Computed values

Task: estimate the PET-MAD, by classical dynamics at 300 K result for Ta5Al3C (space group P6_3/mcm, No. 193) (temperature: 1600).
Answer: linear thermal expansion at 300 K in dynamics under a universal potential 8.6 10⁻⁶/K

Task: estimate the PET-OMat, by classical dynamics at 300 K result for NdPdP (space group P6_3/mmc, No. 194) (temperature: 1200).
Answer: linear thermal expansion at 300 K in dynamics under a universal potential 13.3 10⁻⁶/K